DFT results

Compound & Functional & Remark & Result \\
\hline
fcc Ag(110)/tetragonal CuInSe2(110) stack & r2SCAN+rVV10 & this method failed a lab check: work of separation & ideal work of separation 1.15 J/m2 \\
rhombohedral RbNdS2(10-11)/tetragonal Ga2Te5(101) stack, fit 2 & r2SCAN+rVV10 & - & ideal work of separation 0.365 J/m2; minimum interfacial distance 2.29 Å; dipole potential step across the interface -1.60 eV \\
cubic AcH2(111)/B2 ErMg(110) stack & r2SCAN+rVV10 & - & ideal work of separation 1.37 J/m2; minimum interfacial distance 2.26 Å; Φ(AcH2) − Φ(ErMg) -1.59 eV \\
cubic Ho2O3(110)/tetragonal HfO2(100) stack & r2SCAN+rVV10 & - & ideal work of separation 3.27 J/m2; minimum interfacial distance 2.08 Å; dipole potential step across the interface -1.16 eV \\
P63/mmc Tl(0001) on P42/mnm RuO2(110), fit 2 & r2SCAN+rVV10 & - & ideal work of separation 1.35 J/m2; minimum interfacial distance 2.25 Å; Φ(Tl) − Φ(RuO2) -1.98 eV \\
cubic CsF(100)/cubic Ge(100) stack & r2SCAN+rVV10 & - & ideal work of separation 0.455 J/m2; minimum interfacial distance 2.45 Å; dipole potential step across the interface -3.15 eV \\
C49 ZrSi2(021)/tetragonal Cr5B3(101) stack & r2SCAN+rVV10 & - & ideal work of separation 3.98 J/m2; minimum interfacial distance 1.94 Å; Φ(ZrSi2) − Φ(Cr5B3) -0.0344 eV \\
fcc Al(111)/tetragonal Mo5Ge3(110) stack & r2SCAN+rVV10 & - & ideal work of separation 3.29 J/m2; minimum interfacial distance 2.60 Å; Φ(Al) − Φ(Mo5Ge3) -0.386 eV \\